{"compound": "zinc-blende GaAs", "system": "As–Sn defect pair (As_Ga–Sn_Ga), charge 0, spin 1/2, about Cs symmetry, nucleus: As with 3 As at 2.51 Å, part of the defect and with the most spin", "method": "r2SCAN on HSE06 geometries", "remark": "the isotropic part lacks core polarization; in a test radical the isotropic part was over 25% off the all-electron value", "isotropic ⁷⁵As hyperfine coupling a [MHz]": 1014, "axial ⁷⁵As hyperfine coupling b (A∥ = a + 2b) [MHz]": 133}